First-principles data

La$_3$BiAs$_2$ (Immm, No. 71) by DFT-PBEsol → volume 30.7 Å³ per atom